MACE-MPA-0+D3(BJ) (machine-learned potential) run on Zn2SSe [P-4m2], neutral S monovacancy, 32-atom cell, from the pure elements finished: formation enthalpy = 3.99 eV
DFT (PBE) run on Ga5As3Sb2 (100) surface [C2], 4.7 Å film finished: nearest-neighbor distance averaged over all atoms = 2.586 angstrom, film thickness measured between the outermost atomic centers = 4.149 angstrom, min. internuclear distance = 2.501 angstrom